Computed values

According to HSEsol, hexagonal Ba3SbBO3 in #194 has a calculated band gap of 2.2 eV.